First-principles data

crystal	space group	case	functional	remark	result	expt.
Mg4I5Br3	Cm	-	PBE+D3(BJ)	-	mean nearest-neighbour (NN) distance of bromine for a coordination number of 3 2.714 angstrom; mean nearest-neighbour (NN) distance of iodine for a coordination number of 3 2.889 angstrom	-
TiPdSi2	Pmn21	-	DFT (PBEsol)	-	volume per atom 14.1 Å3/atom	-
LaGeSn	I-4m2	-	DFT (r2SCAN)	-	density of electronic states g(E) within roughly 0.2 eV on either side of the Fermi level 0.388 states/eV per atom	-
HfSiO4(010) surface	Cmmm	9.8 Å film	DFT (PBE)	doubtful: it includes the strain energy of another functional's geometry	surface energy σ 1.48 J m⁻²	-
GeSi5	I-4m2	(100) surface, 7.7 Å film, hydrogen-capped	DFT (PBEsol)	-	film thickness t between the outermost non-hydrogen atom centers 5.797 angstrom; d_min (non-H atoms only) 2.344 angstrom	-
hcp Cd(10-10) surface	-	15.2 Å film	DFT (PBE)	doubtful: it includes the strain energy of another functional's geometry	surface energy σ 0.25 J m⁻²	Cd (phase not stated): mean surface energy = 0.67 J/m² (573 K)
Ba6N2SbBi	P-6m2	point defect O_N, 1 in 6	BLYP	doubtful	ΔE_sub -3.12 eV	-
Ga3Al2InN3P3	P31m	point defect Va_P[0] (next to 1 Al and 3 Ga), 36-atom cell, from the pure elements	DFT (r2SCAN)	doubtful: it includes the strain energy of another functional's geometry	defect formation energy 1.93 eV	-
TiSnS3Se	P3m1	Bi substituting for Sn, 1 in 4	PBE+D3(BJ)	doubtful	c-axis length 11.54 angstrom; average distance from the dopant site to its 6 nearest neighbors 2.724 angstrom	-
PbSnSTe	R3m	-	MACE-MPA-0 (machine-learned potential)	-	minimum optical phonon frequency ω_min at the Γ point (imaginary modes negative) 47.25 1/cm	-
Al2PAs	Pmn21	-	PET-OMat-S (machine-learned potential)	-	bulk modulus K 74 GPa	-
Hf3ZrMn8	P3m1	-	DFT (PBEsol)	-	density 10.89 g/cm^3; mean NN distance 2.536 angstrom; unit-cell edge length a 4.836 angstrom; c-axis length 8.030 angstrom; mean nearest-neighbour (NN) distance of zirconium for a coordination number of 16 2.883 angstrom; mean nearest-neighbour (NN) distance of hafnium for a coordination number of 16 2.879 angstrom	-
In2PAs	R-3m	(11-20) surface, 5.9 Å film	DFT (r2SCAN)	-	mean NN distance 2.721 angstrom; slab thickness d between the centres of the outermost atoms 3.902 angstrom; smallest interatomic separation 2.688 angstrom	-
MgNb2O6(100) surface	P-421m	9.5 Å film	DFT (PBE)	-	mean NN distance 1.879 angstrom; slab thickness d between the centres of the outermost atoms 9.227 angstrom; smallest interatomic separation 1.785 angstrom	-
wurtzite CdTe(11-20) surface	-	11.7 Å film	PBE0@PBE	-	electron affinity (EA) 3.44 eV	CdTe (zinc blende, F-43m): electron affinity = 4.3 eV
HgZnTe2(11-20) surface	R3m	11.1 Å film	DFT (r2SCAN)	-	ionization potential 5.25 eV	-
chalcopyrite CuAlS2(110) surface	-	9.4 Å film	hybrid DFT (HSE06)	-	calculated band gap E_g 2.60 eV	bulk CuAlS2 (chalcopyrite, I-42d): band gap = 3.49 eV
Cs2Se3(100) surface	Cmc21	16.2 Å film	DFT (PBE)	-	calculated min. direct gap 0.873 eV	-
chalcopyrite CuInS2(110) surface	-	9.9 Å film	DFT (PBE)	-	mean NN distance 2.327 angstrom; slab thickness d between the centres of the outermost atoms 8.295 angstrom; smallest interatomic separation 2.215 angstrom	-
Ca2CrWO8	I-4m2	-	DFT (PBE)	-	volume per atom 14.9 Å3/atom	-
GaAl4As5(010) surface	Cm	8.0 Å film	HSE06@PBE	-	ionization potential 5.71 eV	-
Pd2GeSi	Pmn21	-	PET-OMat-S (machine-learned potential)	-	G_Hill 44.83 GPa; isotropic Young's modulus in the Voigt–Reuss–Hill (VRH) scheme 121.0 GPa; Poisson's ratio from the Hill-averaged bulk and shear moduli 0.350; polycrystalline longitudinal sound velocity 4.862 km/s; transverse acoustic velocity v_T in polycrystalline form 2.336 km/s; θ_D from the mean sound velocity 311.3 K	-
Hg3ZnSe2TeS	Pm	-	HSE03	doubtful: the step to a band edge, which was taken from another method's bands, may not hold here	calculated band gap E_g 0.00 eV	-
HfNb2TiSi4	R3m	point defect Va_Nb[0] (site 1 of 2), 32-atom cell	DFT (r2SCAN)	-	density of electronic states g(E) within roughly 0.4 eV on either side of the Fermi level 0.470 states/eV per atom	-
SrF2	Pnma	(001) surface, 11.1 Å film	DFT-LDA	-	ionization potential 7.13 eV	SrF2 (Fm-3m): ionisation energy = 10.96 eV (printed as work function, Fermi energy plus half the gap)
CdZn2S3	I-4m2	-	PET-MAD-S 1.6+D3(BJ) (machine-learned potential)	-	volume per atom 21.0 Å3/atom	-
AlPSe4	C2	point defect Va_Al[0], 36-atom cell, from the pure elements	PET-OMat-S (machine-learned potential)	doubtful: it includes the strain energy of another functional's geometry	defect formation energy 3.09 eV	-
HfTiS2Se2	Pm	-	DFT-LDA	doubtful: it includes the strain energy of another functional's geometry	formation energy from the elements -1.40 eV atom⁻¹	-
YScTa2O8	P2	-	DFT (PBEsol)	-	energy of mixing ΔE_mix (reference states: ScTaO4 and YTaO4, both in space group P2/c) 21.51 meV/atom	-
cubic perovskite CsCdF3	-	point defect Ba_Cs, 1 in 8	DFT (PBE)	-	ΔE_sub -1.41 eV	-
TaWN2	Pmm2	point defect Ta_W[0], 32-atom cell, from the pure elements	DFT (r2SCAN)	-	defect formation energy -2.34 eV	-
CaCuP	P63/mmc	-	DFT (PBEsol)	doubtful: the average over energy may be far from the value at the Fermi level itself, and can even change the other way	density of electronic states g(E) within roughly 0.4 eV on either side of the Fermi level 0.216 states/eV per atom	-